{"compound": "Ti₂NbAl₃", "space_group": "P3̄m1", "method": "GGA-PBEsol", "resistivity times mean free path, ρλ (in the basal plane) [10⁻¹⁶ Ω m²]": 16.96, "resistivity times mean free path, ρλ (along c) [10⁻¹⁶ Ω m²]": 13.98, "Poisson's ratio (Hill average)": 0.302, "longitudinal speed of sound in a polycrystal [km/s]": 6.535, "transverse speed of sound in a polycrystal [km/s]": 3.478, "elastic Debye temperature [K]": 458.4}
{"compound": "Cu", "space_group": "Fm3̄m", "system": "+2% [001] uniaxial strain", "method": "r²SCAN", "resistivity times mean free path, ρλ (in the basal plane) [10⁻¹⁶ Ω m²]": 6.604, "resistivity times mean free path, ρλ (along c) [10⁻¹⁶ Ω m²]": 6.535, "energy relative to the unstrained cell [meV/atom]": 0.894, "uniaxial stress, positive in tension [GPa]": 1.573}
{"compound": "fcc Al", "system": "-1.2% [111] uniaxial strain", "method": "GGA-PBEsol", "resistivity times mean free path, ρλ (in the basal plane) [10⁻¹⁶ Ω m²]": 4.870, "resistivity times mean free path, ρλ (along c) [10⁻¹⁶ Ω m²]": 5.152, "energy relative to the unstrained cell [meV/atom]": 0.920, "uniaxial stress, positive in tension [GPa]": -1.323}
{"compound": "Pt₃Cu", "space_group": "P4/mmm", "system": "at the lattice parameters of Au₃Cu", "method": "GGA-PBEsol", "resistivity times mean free path, ρλ (in the basal plane) [10⁻¹⁶ Ω m²]": 5.300, "resistivity times mean free path, ρλ (along c) [10⁻¹⁶ Ω m²]": 6.433}
{"compound": "HfAu", "space_group": "P4/mmm", "method": "GGA-PBEsol", "resistivity times mean free path, ρλ (in the basal plane) [10⁻¹⁶ Ω m²]": 5.602, "resistivity times mean free path, ρλ (along c) [10⁻¹⁶ Ω m²]": 8.684}
{"compound": "LaZnSbN", "space_group": "R3m", "method": "r²SCAN", "resistivity times mean free path, ρλ (in the basal plane) [10⁻¹⁶ Ω m²]": 14.46, "resistivity times mean free path, ρλ (along c) [10⁻¹⁶ Ω m²]": 179.1}
{"compound": "Mg₃Rh₂Cu", "space_group": "P4/mmm", "method": "GGA-PBEsol", "resistivity times mean free path, ρλ (in the basal plane) [10⁻¹⁶ Ω m²]": 12.56, "resistivity times mean free path, ρλ (along c) [10⁻¹⁶ Ω m²]": 12.04, "Poisson's ratio (Hill average)": 0.287, "longitudinal speed of sound in a polycrystal [km/s]": 5.266, "transverse speed of sound in a polycrystal [km/s]": 2.879, "elastic Debye temperature [K]": 389.8}
{"compound": "α-Ti", "method": "WC", "resistivity times mean free path, ρλ (in the basal plane) [10⁻¹⁶ Ω m²]": 12.50, "resistivity times mean free path, ρλ (along c) [10⁻¹⁶ Ω m²]": 9.880}
{"compound": "ScAg₂Zn₃", "space_group": "P6/mmm", "method": "GGA-PBEsol", "resistivity times mean free path, ρλ (in the basal plane) [10⁻¹⁶ Ω m²]": 16.84, "resistivity times mean free path, ρλ (along c) [10⁻¹⁶ Ω m²]": 10.39, "Poisson's ratio (Hill average)": 0.301, "longitudinal speed of sound in a polycrystal [km/s]": 4.694, "transverse speed of sound in a polycrystal [km/s]": 2.504, "elastic Debye temperature [K]": 326.4}
{"compound": "Hf₂ZrN₂", "space_group": "R3̄m", "method": "GGA-PBEsol", "resistivity times mean free path, ρλ (in the basal plane) [10⁻¹⁶ Ω m²]": 25.78, "resistivity times mean free path, ρλ (along c) [10⁻¹⁶ Ω m²]": 15.66, "Poisson's ratio (Hill average)": 0.244, "longitudinal speed of sound in a polycrystal [km/s]": 5.847, "transverse speed of sound in a polycrystal [km/s]": 3.402, "elastic Debye temperature [K]": 468.5}
{"compound": "Zr₂GaP", "space_group": "R3̄m", "method": "r²SCAN", "resistivity times mean free path, ρλ (in the basal plane) [10⁻¹⁶ Ω m²]": 58.42, "resistivity times mean free path, ρλ (along c) [10⁻¹⁶ Ω m²]": 63.88}
{"compound": "W₂MoNi", "space_group": "P4/mmm", "method": "r²SCAN", "resistivity times mean free path, ρλ (in the basal plane) [10⁻¹⁶ Ω m²]": 6.163, "resistivity times mean free path, ρλ (along c) [10⁻¹⁶ Ω m²]": 6.496}
{"compound": "Co₂GaGe₂", "space_group": "P3̄m1", "method": "GGA-PBEsol", "resistivity times mean free path, ρλ (in the basal plane) [10⁻¹⁶ Ω m²]": 13.78, "resistivity times mean free path, ρλ (along c) [10⁻¹⁶ Ω m²]": 27.26, "Poisson's ratio (Hill average)": 0.315, "longitudinal speed of sound in a polycrystal [km/s]": 5.428, "transverse speed of sound in a polycrystal [km/s]": 2.821, "elastic Debye temperature [K]": 396.2}
{"compound": "SrCa2CuN", "space_group": "P4/mmm", "method": "GGA-PBEsol", "resistivity times mean free path, ρλ (in the basal plane) [10⁻¹⁶ Ω m²]": 21.82, "resistivity times mean free path, ρλ (along c) [10⁻¹⁶ Ω m²]": 21.34, "Poisson's ratio (Hill average)": 0.252, "longitudinal speed of sound in a polycrystal [km/s]": 5.001, "transverse speed of sound in a polycrystal [km/s]": 2.879, "elastic Debye temperature [K]": 332.2}
{"compound": "InTi₂Mo", "space_group": "P4/mmm", "method": "r²SCAN", "resistivity times mean free path, ρλ (in the basal plane) [10⁻¹⁶ Ω m²]": 14.73, "resistivity times mean free path, ρλ (along c) [10⁻¹⁶ Ω m²]": 14.74}
{"compound": "AlHfZn", "space_group": "I4mm", "system": "at the lattice parameters of MgHfZn", "method": "r²SCAN", "resistivity times mean free path, ρλ (in the basal plane) [10⁻¹⁶ Ω m²]": 11.42, "resistivity times mean free path, ρλ (along c) [10⁻¹⁶ Ω m²]": 14.19}